Computed values

formula & symmetry & method & result \\
\hline
tetragonal LiCuSe & I4/mmm, no. 139 & r²SCANh & mean atomic volume 24 Å³ per atom \\
orthorhombic Cs2GaAlH4 & Amm2, no. 38 & r2SCAN & formation energy from the elements -0.3 eV atom⁻¹ \\
monoclinic Ti3O4 & P21/m, no. 11 & PBE & bulk elastic modulus 244 GPa \\
hexagonal strontium sulphate & P6222, no. 180 & r2SCAN & net spin moment 0.0 μB per atom \\
hexagonal LuMgPt & P-62m, no. 189 & r2SCAN & mean atomic volume 20 Å³ per atom \\
triclinic LiCaC2N & P1, no. 1 & r2SCAN & formation energy from the elements -0.5 eV atom⁻¹ \\
orthorhombic RbBaSrCd6 & Imm2, no. 44 & r2SCAN & theoretical density 5.79 g/cm³; cohesive energy of the solid 1.47 eV atom⁻¹; density of states at the Fermi level 0.75 per eV per atom \\
Na2Fe2OSe2 & I4/mmm & r2SCAN & mean atomic volume 17 Å³ per atom \\